{"compound": "tetragonal Y₂ZrAlN", "space_group": "P4/mmm", "method": "DFT-r2SCAN", "calculated electronic band gap [eV]": 0.00}
{"compound": "rhombohedral TlMnIn₄S₈", "space_group": "R3m", "method": "DFT-HSE06", "calculated electronic band gap [eV]": 0.00}